Computed values

formula	symmetry	case	functional	remark	result	measured
Ti2NbTa2C5	R3m	-	DFT-PBE	-	length of lattice vector a 3.134 Å; cell parameter along the c axis 38.27 Å	-
β-Y$_2$Si$_2$O$_7$	-	(110) surface plane, 16.3 Å thick film	DFT-PBE	-	average nearest-neighbor distance ⟨d$_{NN}$⟩ 1.748 Å; slab thickness d between the centres of the outermost atoms 15.11 Å; shortest interatomic distance 1.625 Å	-
cubic Laves phase Cr$_2$Nb	-	neutral point defect V$_{Cr}$, 24-site supercell	DFT-PBE	-	average outward relaxation of the first-neighbor shell around the defect -0.074 Å; maximum displacement of a host atom from its unrelaxed position 0.074 Å	-
Al$_4$N$_3$F$_3$	C2	-	DFT-PBEsol	-	K$_0$ 162 GPa	-
WNbLiO$_6$	R3	-	HSE06@PBE	-	calculated largest E$_g$ near the Fermi energy 4.561 eV; calculated HOMO-LUMO energy gap ΔE$_{HL}$ 4.561 eV	-
ordered Ta$_{0.5}$Nb$_{0.5}$P	Pc	(010) surface plane, 14.1 Å thick film	DFT-PBEsol	-	workfunction 4.07 eV	-
AuPd	R-3m	neutral point defect V$_{Pd}$, +1% equibiaxial strain in (0001) ∥ cubic {111}, supercell size: 32 atoms	DFT-PBEsol	-	mean density of states in a window of roughly ±0.4 eV centred on E$_F$ 0.684 states/eV per atom	-
ordered Ge$_{0.25}$Si$_{0.75}$	P3m1	(11-20) surface plane, 3.9 Å slab, dangling bonds saturated with H	DFT-PBEsol	-	surface energy γ relative to the bulk crystal and gas-phase H$_2$ 0.217 J m-2	-
As$_2$Se$_3$	P2$_1$/c	nanosheet, N = 2 layers	PBE+D3(BJ)	-	ionization energy 5.07 eV	-
chalcopyrite AlCuSe$_2$	I-42d	-	DFT-PBE	doubtful	mean electronic dielectric constant ε$_∞$ 8.190; orientationally averaged refractive index in the long-wavelength limit 2.862	electronic permittivity 6.3 (298 K, from refractive index squared), refractive index 2.6 (chalcopyrite)
Hf$_2$BiLiO$_6$	R3	point defect Cd$_{Li}$, 1 of 4 replaced	BLYP	doubtful	cell spin magnetic moment 0.204 Bohr magnetons; maximum atom-resolved spin moment 0.033 Bohr magnetons	-
MnMgGe	P4/nmm	(100) surface plane, 3.9 Å thick film	DFT-PBE	-	surface energy σ 1.23 J m-2	-
ordered WS$_{1.5}$Se$_{0.5}$	-	neutral point defect Se$_{S}$ (site 3 of 3) in a sheet, 36-site supercell	revPBE	doubtful	ionization energy 5.15 eV	-
BiSbTe3	-	Pb substituting for Sb in a sheet, 1 in 4	PW91	-	workfunction 5.22 eV	-
InGa5P6	P1	neutral P vacancy (site 3 of 6), 24-atom cell	DFT-HSE06	-	calculated largest E$_g$ near the Fermi energy 0.380 eV; calculated HOMO-LUMO energy gap ΔE$_{HL}$ 0.000 eV	-
V$_2$CdMnO$_7$	C2	-	DFT-PBE	-	harmonic mean of the directional hole effective masses 2.353 m_0; Voigt–Reuss–Hill shear modulus 20.14 GPa; Young's modulus E in the Hill approximation 55.79 GPa; Γ-point frequency of the computational cell's topmost phonon branch 833.7 cm-1; maximum atom-resolved spin moment 3.896 Bohr magnetons; mixing enthalpy with respect to C2/m Mn$_2$V$_2$O$_7$ and C2/m Cd$_2$V$_2$O$_7$ 0.992 meV atom⁻¹	-
MnCo	P-6m2	-	DFT-PBEsol	-	mean density of states in a window of roughly ±0.2 eV centred on E$_F$ 1.284 states/eV per atom; mean Fermi speed 3.203 10⁵ m/s	-
Fe$_2$TiBa$_3$O$_9$	P-3m1	-	DFT-PBEsol	-	calculated HOMO-LUMO energy gap ΔE$_{HL}$ 0.000 eV	-
TiZrHfSe$_6$	P3m1	point defect Nb$_{Hf}$, 1 of 4 replaced	optB88-vdW	-	mean density of states in a window of roughly ±0.4 eV centred on E$_F$ 0.267 states/eV per atom	-
ordered Sb$_2$S$_{1.5}$Te$_{1.5}$	C2/m	-	HSE06@PBE	-	calculated band gap 0.68 eV	-
ordered AlSe$_{0.5}$S$_{0.5}$	P6$_3$mc	nanosheet, N = 3 layers	PBE+D3(BJ)	-	cleavage energy E$_{cl}$ 0.28 J m-2	-
Cs2Hg2Sb2Se3S3	Cm	-	DFT (LDA)	-	average electron effective mass 0.21 m_0	-
HfTiCN	R3m	(11-20) surface plane, 6.3 Å thick film	DFT-PBE	doubtful: it includes the strain energy of another functional's geometry	surface energy σ 3.17 J m-2	-
t-HfO$_2$	-	(100) surface plane, 10.7 Å thick film	RPBE	-	E$_{vac}$ − E$_{CBM}$ 1.69 eV	HfO2 (phase not stated): electron affinity 2.5 eV
In$_5$P$_3$Bi$_2$	I-4m2	(100) surface plane, 6.6 Å thick film	DFT-PBEsol	-	average nearest-neighbor distance ⟨d$_{NN}$⟩ 2.623 Å; slab thickness d between the centres of the outermost atoms 5.354 Å; shortest interatomic distance 2.533 Å	-
Si2GeSn	Cm	(010) surface, 10.3 Å film	DFT-PBEsol	-	workfunction 4.35 eV	-
Fe$_2$BiScO$_6$	R3	-	DFT-r2SCAN	not the ground state; doubtful: the average over energy may be far from the value at the Fermi level itself, and can even change the other way	mean density of states in a window of roughly ±0.4 eV centred on E$_F$ 0.014 states/eV per atom	-
SnS$_2$	Fd-3m	point defect Al$_{Sn}$, 12.5% Al substitution	PBEsol0	doubtful	cell spin magnetic moment 0.498 Bohr magnetons; maximum atom-resolved spin moment 0.050 Bohr magnetons	-
La2Si3N4O3	P-421m	(100) surface, 7.8 Å film	DFT-PBEsol	-	calculated direct gap E$_g$,dir 1.757 eV	-
PdPtSbSn	P3m1	(11-20) surface plane, 8.2 Å thick film	RPBE	-	workfunction 4.49 eV	-
AlScB$_2$N$_4$	P3m1	-	DFT-PBEsol	doubtful: the cell and its end members may not have kept one structure	mixing enthalpy with respect to P3m1 AlBN$_2$ and P3m1 ScBN$_2$ 21.74 meV atom⁻¹	-
RuZrSr$_2$O$_6$	I4/m	neutral point defect V$_{O}$ (6-fold site), 30-site supercell	DFT-HSE06	doubtful	cell spin magnetic moment 2 Bohr magnetons; maximum atom-resolved spin moment 2.305 Bohr magnetons	-